r²SCAN predicts that Na2YBiTe3Se (space group Pm) has a volume of 31 Å3/atom.